Simulation summary

[r²SCAN+rVV10] Cs2LiAlAs2 (Ibam): volume per atom = 28.4 Å³ per atom
[r2SCAN meta-GGA] MgNi3 (R-3m): volume per atom = 12.6 Å³ per atom
[r2SCAN meta-GGA] Ta3NiB3 (Cmcm): volume per atom = 11.1 Å³ per atom
[r2SCAN meta-GGA] Heusler Co2NbAl: volume per atom = 13.1 Å³ per atom
[r2SCAN meta-GGA] MnFe14Al (Cmmm): volume per atom = 11.9 Å³ per atom
[r2SCAN meta-GGA] Mn3CoB4 (Pm): volume per atom = 8.2 Å³ per atom
[r2SCAN meta-GGA] Ti5NbIr6 (Immm): volume per atom = 15.0 Å³ per atom
[r²SCAN+rVV10] K2LiLuCl6 (Fm-3m): volume per atom = 25.6 Å³ per atom
[r2SCAN meta-GGA] TlCuIF2 (P21/m): volume per atom = 21.8 Å³ per atom
[r²SCAN+rVV10] C5H6OS2 (Pna21): volume per atom = 10.7 Å³ per atom
[r2SCAN meta-GGA] YSc5Pt6 (Cmmm): volume per atom = 18.3 Å³ per atom
[r2SCAN meta-GGA] Ti3Nb3Sb2 (R32): volume per atom = 18.0 Å³ per atom
[r2SCAN meta-GGA] Y2MgAg (Fm-3m): volume per atom = 25.6 Å³ per atom
[r2SCAN meta-GGA] RhPtAl (Pnma): volume per atom = 14.0 Å³ per atom
[r2SCAN meta-GGA] Sr3Zn2Si4 (C2/m): volume per atom = 23.4 Å³ per atom
[r2SCAN meta-GGA] FeAlGe (P4/nmm): volume per atom = 14.5 Å³ per atom